DFT results

Task: estimate the r2SCAN result for Sc3Zr2Co2 (C2/m).
Answer: heat of formation -0.17 eV/atom

Task: estimate the RPA@r2SCAN result for ZrTeClI (R3m).
Answer: heat of formation -0.99 eV/atom

Task: estimate the MACE-MPA-0 (machine-learned potential) result for RhMn (Pm-3m) (remark: not the ground state; doubtful: the cell's symmetry or starting geometry may have kept it from a lower structure).
Answer: heat of formation -0.23 eV/atom

Task: estimate the SevenNet-0 (machine-learned potential) result for the cesium lithium sulfide CsLi3S2 (No. 115).
Answer: heat of formation -0.89 eV/atom

Q: What does RPA@r2SCAN give for the zirconium iron germanide ZrFe2Ge (No. 225)?
A: The heat of formation is -0.30 eV/atom.

Task: estimate the TPSS result for Mg2Cd5S5Se2 (No. 8) (remark: doubtful: it includes the strain energy of another functional's geometry).
Answer: heat of formation -0.85 eV/atom

Q: What does PBEsol give for the strontium calcium silver oxide SrCaAg2O4 (No. 15)?
A: The heat of formation is -1.61 eV/atom.

Q: What does N12 give for the sodium scandium hydride Na2ScH5 (No. 123)?
A: The heat of formation is 0.04 eV/atom.

Q: What does OFR2 give for the scandium platinum phosphide Sc2Pt8P (No. 123)?
A: The heat of formation is -0.95 eV/atom.

Q: What does r2SCAN+D3(BJ) give for CBr3F3Si (C2/m)?
A: The heat of formation is -1.42 eV/atom.

Task: estimate the r2SCAN result for Cu2HgGeSe2Te2 (No. 38).
Answer: heat of formation -0.21 eV/atom

Task: estimate the PBEsol result for the ruthenium cobalt silicide RuCoSi (No. 129).
Answer: heat of formation -0.41 eV/atom

Task: estimate the HSE06 result for Li2CsICl2 (No. 121).
Answer: heat of formation -1.81 eV/atom

Q: What does r2SCAN+D3(BJ) give for the tungsten rhenium sulfide WReS4 (No. 187)?
A: The heat of formation is -0.68 eV/atom.

Q: What does BEEF-vdW give for intermetallic WPt7 (No. 225)?
A: The heat of formation is -0.05 eV/atom.

Q: What does PBEsol give for ZrWMn4 (F-43m)?
A: The heat of formation is -0.12 eV/atom.

Task: estimate the vdW-DF2 result for In6GaP2Sb5 (R3m) (remark: doubtful: it includes the strain energy of another functional's geometry).
Answer: heat of formation -0.04 eV/atom

Task: estimate the rSCAN result for bismuth ferrite (No. 167) (remark: doubtful: it includes the strain energy of another functional's geometry).
Answer: heat of formation -1.41 eV/atom

Q: What does MACE-MPA-0 (machine-learned potential) give for the tin selenide Sn3Se4 (No. 12)?
A: The heat of formation is -0.36 eV/atom.

Task: estimate the HSE06 result for ZnInGaSe3Te (P1) (P1 order with 50% unlike pairs).
Answer: heat of formation -0.67 eV/atom

Task: estimate the r2SCAN result for Pt3RhCo6 (P3m1) (remark: doubtful: it includes the strain energy of another functional's geometry).
Answer: heat of formation -0.01 eV/atom

Task: estimate the PBEsol result for Pt2Cu3Au3 (Pm) (Pm order with 43% unlike pairs).
Answer: heat of formation -0.01 eV/atom

Q: What does LDA give for the magnesium cadmium oxide Mg3CdO4 (No. 65) (remark: doubtful: it includes the strain energy of another functional's geometry)?
A: The heat of formation is -2.60 eV/atom.

Task: estimate the TM result for HfNb2Sn (P21/m).
Answer: heat of formation -0.27 eV/atom